When Hf on the Zr site (Hf_{Zr}) in Co7Zr4Ge6 in No. 229 (1 in 8) is calculated with DFT (PBE), the substitution energy is 0.15 eV.
When the (111) face of cubic strontium difluoride in No. 225 (10.1 Å film) is calculated with HSE06@PBE, the IP is 9.48 eV. In experiments on SrF2 (Fm-3m), the ionisation energy is 10.96 eV (printed as work function, Fermi energy plus half the gap).
We ran PET-OMAD-S (machine-learned potential) on In substituting for Sn in SnGeTe2 in Cm (1 in 9) (remark: doubtful: the cells may differ in a second way, such as a distortion that only some of them made, so their differences needn't come from the stated change) and found that its substitution energy is -0.01 eV.
We ran r2SCAN meta-GGA on AlIn3P4 in P-43m and found that its lattice parameter along the a axis is 5.791 Å.